MACE-MPA-0 (machine-learned potential) gives TiSc2S4 [Cmmm] (remark: without LO-TO splitting) a highest phonon wavenumber at q = 0 (without LO–TO splitting) of 341 cm⁻¹.

PET-OMat-S (machine-learned potential) predicts that Li2NaAs [Fm-3m] has a longitudinal sound velocity v_l (polycrystalline) of 4.846 km/s, a speed of sound (shear waves, polycrystal) of 2.937 km/s and an elastic-constant Debye temperature T_D of 378.4 K.

r2SCAN+rVV10 gives Sr2MnO2Cl2 [I4/mmm] (-1.6% uniaxial strain along [001]) a magnetic moment of 0.71 Bohr magnetons per atom.

AM05 predicts that CuZrGe [P63/mmc] has a density of states N(E) averaged over approximately E_F ± 0.2 eV of 0.403 states/eV per atom.

rev-vdW-DF2 predicts that Cu3As (tricopper arsenide) [Pm-3m] has a frequency of the lowest Γ-point optical mode (negative values denote imaginary frequencies) of -115.9 cm⁻¹.

r2SCAN gives ZnAg4La [Cmmm] (remark: without LO-TO splitting) a highest phonon wavenumber at q = 0 (without LO–TO splitting) of 184 cm⁻¹.

PBEsol predicts that AuHf [P4/nmm] has an enthalpy of formation of -0.57 eV/atom.

WC gives SnBaSc2O6 [R3] (remark: doubtful) a harmonic average of the effective mass of holes over crystal directions of 3.134 m_e.